Simulation summary

With HSE06 ΔSCF on r2SCAN+rVV10 geometries, we obtain for a surface Zr atom (bonded to 6 O, and to Cl of the adsorbate; 1.3 Å below the adsorbate-free surface's top heavy atom; one of 2 alike) beside intact adsorbed BCl3 on bare monoclinic ZrO2(-111) (coverage 0.75 per nm²) (remark: its lab check passed, but had no case like this; less sure for a transition metal in a compound) an E<sub>B</sub>(Zr 3d5/2) − E<sub>B</sub>(substrate Zr 3d5/2) of 0.08 eV.